## elementary step CH3N(CH2)CH2* + * → CH3N(CH)CH2* + H* on Mo(110)
harmonic transition-state theory on RPBE//rev-vdW-DF2 results
log10 of the forward rate constant in s⁻¹ (200 °C): 7.5
log10 of the forward rate constant in s⁻¹ (300 °C): 8.5
log10 of the forward rate constant in s⁻¹ (400 °C): 9.2
log10 of the backward rate constant in s⁻¹ (300 °C, per site at unit coverages): 4.4

## O-covered Cu(110) at a coverage of 11.2 O atoms/nm², starting from the clean surface, removal of one surface atom as Cu(g), cell area 0.72 nm²
r²SCAN+rVV10 results
remark: not checked against measurements; a rebuilt layer, which a real surface needn't reach; an upper bound; r2SCAN+rVV10's magnetism here may be an artefact
removal energy (at the easiest site found, with any ligands taken from the surface): 4.87 eV

## orthorhombic LuPtGa (Pnma), relaxed using the r2SCAN functional, b the shortest axis and c the longest
r²SCAN + Boltzmann transport with a constant mean free path results
remark: not checked against measurements
transverse orbital magnetoresistance Δρ/ρ (averaged over three axes, with field times mean free path at 100 T nm): 2.4 %
transverse orbital magnetoresistance Δρ/ρ (averaged over three axes, with field times mean free path at 1000 T nm): 50 %
longitudinal orbital magnetoresistance Δρ/ρ (averaged over three axes, with field times mean free path at 100 T nm): 1.1 %
longitudinal orbital magnetoresistance Δρ/ρ (averaged over three axes, with field times mean free path at 1000 T nm): 18 %

## gas-phase oxidative-addition pathway from RhCl(PF3) + CH3CH2I to Rh(C2H5)ClI(PF3)
ωB97X-D3(BJ) results
activation entropy at 298 K and 1 bar (from separated reactants, triplet path): -166.0 J/(mol K)
zero-point contribution to the activation enthalpy (from separated reactants, triplet path): -4.3 kJ/mol

## m-ZrO2(-111) hydroxylated with 4.5 bridging OH nm⁻², reaction O-H* + Hf(NMe2)4 → O-Hf(NMe2)3* + HNMe2 (Hf(NMe2)4 = tetrakis(dimethylamido)hafnium) at a full inhibitor layer of trimethoxy(propyl)silane (bound by Si(nPr)(OMe)3 + H* → SiC5H13O2* + CH4O; 2.3 per nm²), less one molecule per cell,, 10 Pa gas pressure, 1.33 nm² cell
transition-state theory on rev-vdW-DF2//r²SCAN+rVV10 results
remark: not checked against measurements; with estimated vibrations
Arrhenius activation energy of the reaction from the adsorbed state (250 °C): 0.23 eV
log10 of the rate constant of the reaction from the adsorbed state in s⁻¹ (250 °C): 10.9
log10 of the reverse rate constant in s⁻¹ (250 °C): 6.6
log10 of the reaction probability per collision (250 °C): -0.1

## N in place of one Co atom 0.9 Å below the Co/Si-terminated CoSi(100) surface, N relaxes off the site
r²SCAN+rVV10 on rescaled rev-vdW-DF2 geometries results
remark: the same calculation in rev-vdW-DF2 missed its lab check on pure metals; the slab may have a lower magnetic state; the clean slab may be magnetic; metastable, as the impurity lies over 1 eV lower away from the site
substitution energy (N taken from gaseous NH3 minus 3/2 H2, Co returned to ferromagnetic solid Co): 2.98 eV

## phosphorus–oxygen bond rupture in a cluster model of P2O5–SiO2 glass, PO(OH)2-OPO(OH)2, through acid hydrolysis with the H3O⁺ ion in aqueous media, 3 additional explicit water molecules, 1 M etchant, associative mechanism
PBE0-D3(BJ)/SMD//B3LYP-D4 results
remark: this method missed its lab check; probably too high, as the hydronium must stay beside the bond
Gibbs energy of the reactant complex relative to the separated reactants (25 °C): -18.3 kJ/mol
Gibbs energy of the intermediate relative to the separated reactants (adduct, 25 °C): 71.5 kJ/mol
Gibbs energy of the second transition state relative to the separated reactants (P-O breaks and 3 H transfers, 25 °C): 68.6 kJ/mol
Gibbs energy of the product complex relative to the separated reactants (25 °C): -32.6 kJ/mol

## model SiOCH: methylated a-SiO2, 2.8 Si-CH3 nm⁻², 1.4 OH nm⁻², reaction O-H* + SiMe2Cl2 → O-SiMe2Cl* + HCl (SiMe2Cl2 = dichlorodimethylsilane), 10 Pa gas pressure, 1.45 nm² cell
transition-state theory on rev-vdW-DF2//r²SCAN+rVV10 results
remark: not checked against measurements; one patch of a glass that a learned potential made; the slab may have a lower form
Arrhenius activation energy of desorption of the gaseous product (250 °C): 0.20 eV
log10 of the rate constant of desorption of the gaseous product in s⁻¹ (250 °C): 12.7